| formula | space group | case | theory | remark | workfunction [eV] |
|---|---|---|---|---|---|
| AuAg3In8 | Pm-3m | (111) surface, 3.8 Å film | DFT (PBEsol) | - | 4.22 |
| Pt₅Ag₆ | - | (100)-oriented film, thickness ≈ 9 Å, indexed as {211} in the underlying cubic cell, Ni substituted for the outermost Pt | vdW-DF-cx | - | 4.57 |
| L12 NbRu₃ | - | (311) facet, 3.5 Å slab | DFT (PBEsol) | - | 4.28 |
| orthorhombic Pd₂Al | Pnma, orthorhombic | (001) facet, 7.8 Å slab | DFT (PBEsol) | - | 4.57 |
| hexagonal TiMnGaC | P6₃mc, hexagonal | (10-10) facet, 12.8 Å slab | DFT (PBEsol) | - | 4.05 |
| Mg2Pd4Sn3 | - | (001) film, about 9 Å thick ({0001} on the underlying hexagonal axes) | DFT (PBEsol) | - | 4.68 |
| tetragonal Mg₃La₄Sc | P4/mmm, tetragonal | (110) facet, 5.5 Å slab | DFT (r2SCAN) | doubtful: the cells may differ in a second way, such as a distortion that only some of them made, so their differences needn't come from the stated change | 2.85 |
| tetragonal CaAgCuSi₂ | I-4m2, tetragonal | (100) facet, 6.2 Å slab | AM05 | - | 3.79 |
| rhombohedral Sc₄PtNi₃ | R-3m, rhombohedral | (11-20) facet, 4.5 Å slab | r2SCAN+rVV10 | - | 3.38 |
| rhombohedral Sc₄Pt₃Ga | R-3m, rhombohedral | (11-20) facet, 6.9 Å slab | DFT (PBEsol) | - | 3.74 |
| monoclinic La₆Te₃SeS₂ | C2/m, monoclinic | (010) facet, 19.3 Å slab | DFT (PBEsol) | - | 2.58 |
| trigonal NiAu₂Sb₆ | P-31m, trigonal | (11-20) facet, 6.8 Å slab | DFT (PBEsol) | doubtful: this method may have relaxed the cell to another structure than the given one | 4.69 |
| CrNi5Zn4 | P4/mmm | (110) surface, 7.3 Å film | DFT (PBEsol) | - | 4.70 |
| tetragonal Cu₇GaSi₂ | I4/mmm, tetragonal | (100) facet, 5.9 Å slab | BEEF-vdW | - | 4.74 |
| tetragonal Hf₃MoRu₂ | P4/mmm, tetragonal | (110) facet, 6.8 Å slab | DFT (r2SCAN) | - | 4.46 |
| Ta₂Te₃ | - | S-on-Te substitution (S_Te) (site 2 of 3) in a sheet, 1 of 18 replaced | DFT (r2SCAN) | doubtful | 4.92 |